Calculated properties

optB88-vdW on rev-vdW-DF2 geometries predicts that an ordered monolayer of the carboxylic acid C12H22O2 (R-COOH → RCOO* + ½ H2, R = undec-10-enyl) on unmodified iridium (111) (molecules packed at 3.93 per nm², 1 to a cell) (remark: this kind of calculation missed its lab check; such changes were mostly too negative; noisy by about 0.05 eV) has a ΔWF upon coating of -1.74 eV.
r²SCAN+rVV10 predicts that one W atom on a free-standing octahedral (1T) TiS2 monolayer missing one S atom from its upper face (remark: this method missed its lab check; a lower path may be missing) has an energy relative to an adatom on the pristine sheet at the transition state for passing through of 1.31 eV.
HSE06-D3(BJ)//r²SCAN+rVV10 predicts that the reaction Ga(C2H5)2* → GaC2H5* + H* + C2H4(g) (β-hydride elimination; the group's β H atom goes to a surface Ge atom that is three or more bonds from its site) at the two atoms of one dimer (Ge-Ga(C2H5)2 and Ge-H) on otherwise clean Si(001)-2×1, with its top layer of Ge (2.36 nm² cell) (remark: not checked against measurements; the surface rearranged as it relaxed) has an activation energy E_a of 1.00 eV and a reverse activation barrier E_a,r with respect to the adsorbed products of 0.74 eV.
rev-vdW-DF2//r²SCAN+rVV10 gives the removal of one surface atom as AsF3(g) on F-adsorbed GaAs(110) (θ = 17.7 F/nm², initially adsorbate-free surface) (1.35 nm² surface cell) (remark: not checked against measurements; a rebuilt layer, which a real surface needn't reach; an upper bound) a removal energy at the easiest site found, with any ligands taken from the surface of 1.03 eV.